Computed values

| compound | space group | system | functional | remark | result |
|---|---|---|---|---|---|
| amorphous In-Ga-Zn oxide (In:Ga:Zn = 2:1:2) | - | O atom (bonded to 2 In, 1 Ga and 1 Zn; 3.81 Å from the defect) at interstitial H (charge -1; as a hydroxyl; nearest metals In at 2.7 Å, Zn at 2.7 Å, Zn at 2.7 Å, Ga at 2.9 Å and Zn at 3.0 Å) | LAK on r²SCAN geometries | such values missed their lab check; a learned potential made the glass; metals trap two of the electrons, and in HSE06 such forms are almost never as stable as charge +1; includes a lasting rearrangement of the glass | NQCC C_Q for ¹⁷O -2.10 MHz |
| the reaction Rh(EtCp)(cod)* → Rh(cyclo[C(CHCH3)CHCHCHCH])(cod)* + H* on Rh(111) | - | cod: 1,5-cyclooctadiene | harmonic transition-state theory on optB88-vdW//rev-vdW-DF2 | the same calculation in rev-vdW-DF2 missed its lab check on barriers; an adsorbate's ring lies on the surface, and has nearly left its metal | 300 °C reverse rate constant per site at unit coverages, log10(k/s⁻¹) -5.9 |
| 2H-WSe₂ | - | substitutional Cl on the Se site paired with substitutional O on the Se site, 2H polytype, at the measured lattice, charge 0, Cs symmetry, local vibrational mode: the highest of 4, mainly a stretch of W-O | r2SCAN meta-GGA | - | isotopic shift in harmonic frequency when the defect's ¹⁶O is replaced by ¹⁸O -27.8 1/cm |
| hydroxylated (101) face of α-cristobalite SiO₂ with 4.9 OH nm⁻² present as single silanols | - | band of the O-H stretch of weakly hydrogen-bonded OH bonded to Si (the lower in wavenumber of 2 such; one mode per cell) at the reacting site before the step O-HfI3* + NH3 → O-HfI2(NH2)* + HI (earlier: HfI4 binds at O-H and loses I as HI), cell area 1.6 nm² | rev-vdW-DF2 | such values missed their lab check in r2SCAN+rVV10 | harmonic frequency 3459 1/cm |
| GaAs | - | substitutional Br on the As site, in the q = +2 charge state | r²SCAN + T-matrix | not checked against measurements; the defect's scattering is probably a little low; a charged defect's resonance can depend on the cell's size | lowest-lying phonon scattering resonance frequency, phase-shift derived, sharp or broad 2.9 THz |
| H-terminated Si(100)-(2×1) (one H per dimer atom) | - | band of the antisymmetric deformation of CH3 bonded to O (4 modes per cell) at the reacting site after the step Si-H* + SiPh(OMe)3 → Si-SiPh(OMe)2* + MeOH, cell area 1.2 nm² | rev-vdW-DF2 | not checked against measurements; the product may have lower forms | per-cell infrared absorption intensity for light polarized normal to the surface 4.4 km/mol |
| pristine Au(111) | - | ordered monolayer of the alkyne C14H26 (R-C≡CH → RCC* + ½ H2, R = dodecyl), grafting density 5.49 molecules/nm², 2 per simulation cell | optB88-vdW on rev-vdW-DF2 geometries | not checked against measurements; without the herringbone reconstruction | average reaction energy per adsorbate (uncoated surface and gas as reference, negative = favourable) -1.10 eV |
| 1T-HfS₂ | P3̄m1 | substitutional Cu on the Hf site, atoms exchanged with reservoirs of the pure elements | HSE06 hybrid DFT | a lower state may be missing; a hybrid suits this metal reservoir poorly; not checked against measurements | formation energy ΔEf with the Fermi level at the center of the bandgap 6.49 eV; preferred defect charge q with the electron chemical potential at mid-gap -2 e; E_f(q = -2, EF = E_VBM) 8.35 eV; E_f(q = -3, EF = E_VBM) 10.02 eV |
| RuTi | Pm3̄m | vacancy-assisted Rh migration, Rh substituting for Ti together with an Ti vacancy as the initial state, whose lowest-energy solute-vacancy complex places Rh on an Ru site | optB86b-vdW on r²SCAN geometries | not checked against measurements; the host rearranges differently round the pair and the lone vacancy | solute–vacancy binding energy (positive = attractive) -0.14 eV |
| H₃PO₄-induced splitting of Hf(OH)F₂-OHf(OH)₃ (HfO₂ model cluster) at its Hf–O bond under aqueous conditions | - | 3 further explicit waters, etchant at 1 mol/L, a second alternative to the lowest path found, a path on which the metal first binds the new group | ωB97M-V/C-PCM//B3LYP-D4 | this method missed its lab check; rough, as a constrained structure stands in for a saddle; the metal has fewer neighbors than in many solids, so may react far more easily than its film; the metal may hold too few waters; ωB97M-V's barriers on metals are below measured ones; forms with a further bridge, which can be much lower, were left out | free energy of activation ΔG_act (25 °C, max. rise from reactants or any prior minimum) 94.3 kJ mol⁻¹ |
| Ti₂N | P4₂/mnm | interstitial Ar diffusion, fastest direction: [001] | r²SCAN+rVV10 + harmonic transition-state theory on rescaled r²SCAN geometries and vibrations | not checked against measurements; one saddle of the network is mostly a move of host atoms, with an assumed prefactor; in at least one functional the barrier is too small to resolve; rough, as the barrier is comparable to kT | log10 of the diffusion coefficient in m²/s at 100 °C -7.7; log10 of the diffusion coefficient in m²/s at 400 °C -7.5; log10 of the diffusion coefficient in m²/s at 800 °C -7.5; diffusion activation energy Q (from the slope of the Arrhenius plot at 400 °C) 0.02 eV; log10 D0 (D0 in m²/s, T = 400 °C) -7.4 |
| non-crystalline In–Ga–Zn oxide with [In]:[Ga]:[Zn] = 1:1:4 | - | O atom (bonded to 1 In, 1 Ga and 1 Zn; 3.62 Å from the defect) at an O vacancy holding one H (charge -1; as H on metal; the missing O was bonded to 1 In and 2 Zn; nearest metals Zn at 1.6 Å, Zn at 1.8 Å, In at 1.8 Å, In at 2.8 Å and Zn at 2.8 Å) | HSE06 on r²SCAN geometries | such values missed their lab check; a learned potential made the glass; metals trap two of the electrons, and in HSE06 such forms are almost never as stable as charge +1; the sign means little, as η is near 1 | NQCC C_Q for ¹⁷O 4.76 MHz |
| InP | F4̄3m | P-site S in the core of the 90° P-core Shockley partial, Burgers vector 1/6⟨112⟩, line along ⟨110⟩, glide plane (111), core structure: glide set, with the double-period reconstruction, one defect per 16.7 Å of line | r2SCAN meta-GGA | - | nearest-neighbor distance of S at the dislocation core, charge state +1 2.56 angstrom; Löwdin charge on S at the dislocation core in charge state +1 -0.26 e; core-centre distance of the minimum-energy site, charge +1 4.3 angstrom; excess Voronoi cell volume in the defect-free core at its preferred segregation site (charge state +1) -5.9 % |
| a shorted capacitor of polar (Pca21) ZrO2 (001) between Ti-ended TiC(111) electrodes | - | 8 cation planes thick, rock-salt TiC strained to fit the film, abrupt single-domain model, polarization counted from cubic fluorite | r²SCAN+rVV10 | the same calculation in HSE06 missed its lab check; the film became distorted at an interface | electron SBH at the interface on the tail side of the polarization vector 0.53 eV; electron Schottky barrier height with polarization pointing toward the interface 0.40 eV; p-type SBH (polarization away from the interface) 3.87 eV; hole barrier Φh at the interface with positive bound polarization charge 4.00 eV |
| TiSi₂ | Fddd | vacancy-assisted Y migration, on the Ti sublattice, in a pair with one Ti vacancy, cell setting with a < b < c | RPBE on r²SCAN geometries | not checked against measurements; an upper bound; activation energies built on it missed their lab check | diffusion barrier along [101̄] 3.52 eV; upper limit on the migration energy for diffusion in all three dimensions 3.59 eV; maximum saddle-point energy of the dopant-moving jumps, with the lowest dopant–vacancy pair as zero 3.20 eV |
| SiHCl₃ adsorbed on Si-terminated Mo₃Si(110) precovered with 8.9 C per nm² | - | surface cell area 1.35 nm² | optB88-vdW//rev-vdW-DF2 | the same calculation in rev-vdW-DF2 missed its lab check on clean surfaces; the surface itself rearranges; may include a further rebuilding of the surface | chemisorption or physisorption energy (negative if bound) -0.59 eV |
| amorphous HfO2 | - | reaction Hf-O + H2S → Hf-SH + H-O of one molecule with one Hf-O bond, at one 2.08 Å bond picked for a low transition state and for a low product, with the attacked Hf bonded to 6 O, and the leaving O to 3 Hf at angles of 106° and 147° to the bond | PBE0-D3(BJ) on r²SCAN+rVV10 geometries | a learned potential made the glass | calculated Eg (Γ point, unreacted cell without the molecule) 6.44 eV; calculated HOMO–LUMO gap of the reactant-complex cell at Γ 6.02 eV |
| the reaction Si2Cl6* → 2 SiCl3* on Si-terminated tetragonal MoSi2(112) precovered with 2.4 (CH3)3CN per nm² | - | 1.65 nm² cell | harmonic transition-state theory on optB88-vdW//rev-vdW-DF2 | the same calculation in rev-vdW-DF2 missed its lab check on clean surfaces' barriers; only an estimate, as no saddle converged; may be too fast, as any rise to the separated fragments isn't counted | log10 of the forward rate constant in s⁻¹ at 200 °C -0.1; log10 of the forward rate constant in s⁻¹ at 300 °C 2.4; log10 of the forward rate constant in s⁻¹ at 400 °C 4.2; log10 of the reactive uptake coefficient at 300 °C, excluding site blocking by the layer -8.5 |
| wurtzite GaN with 6.25% Mg and 2.08% W on the cation sublattice | - | zero stress, one Ga₄₄Mg₃WN₄₈ SQS supercell, best unconstrained minimum-energy path found for switching 48 f.u. | HSE06 on r²SCAN+rVV10 geometries | not checked against measurements | polarization reversal barrier 97.6 meV per formula unit |
| a Ga vacancy near the interface of HfO2 on GaN(0001) | - | 4.2 Å into the GaN from interface 2, the N face, (000-1), of GaN against HfO2, at a site bonded to 4 N | HSE06 hybrid DFT | one site in one model; the defect moves or rebonds away from this site; this method missed its lab check | isotropic hyperfine coupling constant A_iso of the 14N nucleus with the most spin density, charge state +2 54.7 MHz |
| amorphous oxide of In and Ga in the atomic ratio 3:1 | - | In atom (bonded to 5 O and 1 H; to 6 O without the defect; 2.36 Å from the defect) at an O vacancy with one H 3.6 Å away (charge -1; as H on metal; the missing O was bonded to 3 In and 1 Ga; the metals nearest to the vacant site are Ga at 1.3 Å, In at 1.7 Å, In at 2.6 Å, In at 2.6 Å and In at 3.7 Å) | r2SCAN meta-GGA | not checked against measurements; a learned potential made the glass; metals trap two of the electrons, and in HSE06 such forms are almost never as stable as charge +1; without the cell's charged background, about 0.2 eV higher per unit of positive charge; with the core hole its sign may differ | ΔEB(In 1s, initial state) with respect to the pristine-film In average -0.02 eV; change in the atom's initial-state In 1s binding energy on introducing the defect 0.26 eV |
| adsorbate-free rutile-type TiO₂(110) | - | ligand transfer O* + PCl3 → O-PCl2* + Cl*, which hands Cl to a top Ti atom (originally bonded to 5 O), 1.15 nm² surface cell | rev-vdW-DF2//r²SCAN+rVV10 | not checked against measurements; a higher saddle may lie on the way; a lower path may exist; a spin crossing wasn't calculated; its electronic state is in doubt; other bonds change too; sensitive to the slab's thickness; the saddle covers only a later part of the step | ΔETS (relative to the separated reactants) -0.48 eV |
| the reaction HCOOH* → HCOO* + H* on Mo(321) precovered with 1.2 PhEt per nm² | - | 1.67 nm² cell, PhEt: ethylbenzene | harmonic transition-state theory on r²SCAN+rVV10//rev-vdW-DF2 | the same calculation in rev-vdW-DF2 missed its lab check on clean surfaces' barriers; any barrier to entering the layer is left out | log10 of the reactive uptake coefficient at 300 °C, excluding site blocking by the layer 0.0 |
| the gas-phase abstraction WOF4 + SiH3 → WOF3 + SiH3F | - | - | transition-state theory with Eckart tunneling on PW6B95-D3(BJ)//ωB97X-D3(BJ) | not checked against measurements; a lower saddle may exist; strong spin-orbit coupling is left out | log10 k_HPL at 100 °C (k in cm³/molecule/s) -15.5; log10 k_HPL at 200 °C (k in cm³/molecule/s) -15.0; log10 k_HPL at 300 °C (k in cm³/molecule/s) -14.7; log10 k_HPL at 400 °C (k in cm³/molecule/s) -14.4 |
| gas-phase protolysis MoO2(acac)2 + HCOOH → MoO2(HCOO)(acac) + Hacac | - | Hacac: acetylacetone (enol), acac: acetylacetonate | r²SCAN-D4//ωB97X-D3(BJ) | the same calculation in ωB97M-V missed its lab check on transition metals' reaction enthalpies | enthalpy change of the reaction at 298 K 19.8 kJ mol⁻¹ |
| zinc-blende Si₀.₅Ge₀.₅ | - | substitutional Co on the Si site, an ordered alloy, charge -2, spin 3/2, about Td symmetry, nucleus: Si with 4 Ge at 2.40 to 2.41 Å, 5.53 Å from the atom with the most spin, mean of 6 alike | DD-PBE0 on HSE06 geometries | the isotropic part lacks core polarization | isotropic part of the ²⁹Si hyperfine tensor -0.66 MHz; silicon-29 dipolar hyperfine coupling constant (A∥ − A_iso)/2 -0.08 MHz |
| non-crystalline In–Ga–Zn oxide with [In]:[Ga]:[Zn] = 1:3:6 | - | Ga atom (with a share of the trapped electrons; neighbours O at 1.87, 1.87 and 1.94 Å; nearest metal Zn at 2.53 Å; 1.7 Å from the defect) at an O vacancy holding one H (charge -1; as H on metal; the missing O was bonded to 1 Ga and 3 Zn; nearest metals Zn at 1.5 Å, Ga at 1.7 Å, Zn at 2.0 Å, Zn at 2.3 Å and Ga at 3.5 Å) | r2SCAN meta-GGA | a learned potential made the glass; metals trap two of the electrons, and in HSE06 such forms are almost never as stable as charge +1 | change in s-orbital occupation in the atomic sphere relative to the same atom in the defect-free structure 0.07 |
| 4H-SiC | - | substitutional Sc on the Si site paired with an interstitial O atom, minimum-energy configuration at every charge state | r2SCAN meta-GGA | not checked against measurements | (0/−) level relative to the valence band maximum 0.82 eV; pressure dependence of the (0/-1) level above EV, d(ET − EV)/dP 2 meV/GPa; pressure coefficient of EC − ε(0/-1) 0 meV/GPa |
| antipolar orthorhombic (Pbca) HfO2 with La on 6.25% of the cation sites and compensating vacancies on 1.56% of the O sites | - | clamped to the polar phase's (001) plane at +2% biaxial strain, in its own lowest orientation, one quasi-random Hf30La2O63 cell | r²SCAN+rVV10 | - | ECN of La 6.5; mean interatomic distance from La to its bonded neighbors 2.398 angstrom; ECN of Hf 6.7; mean interatomic distance from Hf to its bonded neighbors 2.144 angstrom; ECN of O 3.3; mean interatomic distance from O to its bonded neighbors 2.148 angstrom |
| the reaction 5 Ti(N(CH3)2)4(g) + 3 SiCl4(g) → Ti5Si3(s) + 20 CH3NCH2(g) + 4 H2(g) + 12 HCl(g) | - | - | ωB97M(2) with measured sublimation enthalpies and rev-vdW-DF2's formation energy of the solid | the same calculation in ωB97M-V missed its lab check | ΔH_298K for the reaction 31.54 eV |
| amorphous oxide of In and Zn in the atomic ratio 2:1 | - | In atom (bonded to 6 O at 2.12 to 2.37 Å), defect-free quenched configuration #4 | r²SCAN with semicore states | such values missed their lab check, which had only other elements; a learned potential made the glass | ¹¹⁵In quadrupolar coupling constant C_Q 260 MHz |
| vacuum-separated Hf₀.₅Zr₀.₅O₂ (100) slab containing 6 cation planes and constructed from the non-centrosymmetric orthorhombic structure (space group Pca2_1) | - | P ∥ c, alternating Hf/Zr planes, 1×2 supercell, unpassivated, 2 Nd_Hf + 1 V_O per 51 Å² cell, dopants in the subsurface cation layer of the face with the lower pre-doping vacuum level | r²SCAN+rVV10 | not checked against measurements; the doped film is only metastable | dopant-induced mean bond-vector change of cation layer 1 (layers counted from the face with the higher vacuum level prior to doping) 0.01 angstrom; dopant-induced mean bond-vector change of cation layer 2 (layers counted from the face with the higher vacuum level prior to doping) 0.02 angstrom; dopant-induced mean bond-vector change of cation layer 3 (layers counted from the face with the higher vacuum level prior to doping) 0.04 angstrom; dopant-induced mean bond-vector change of cation layer 4 (layers counted from the face with the higher vacuum level prior to doping) 0.13 angstrom; dopant-induced mean bond-vector change of cation layer 5 (layers counted from the face with the higher vacuum level prior to doping) 0.48 angstrom; dopant-induced mean bond-vector change of cation layer 6 (layers counted from the face with the higher vacuum level prior to doping) 0.57 angstrom |